Simulation summary

compound; symmetry; functional; remark; result
tetragonal NbP(001)/cubic InSb(100); -; r²SCAN+rVV10 with HSE06 band edges; this method failed a lab check: a barrier's change between two metals on one substrate; p-type Schottky barrier 0.29 eV
Na3Ag3HgF8; R-3m; r2SCAN; -; sodium electric field gradient (EFG) asymmetry parameter 0.10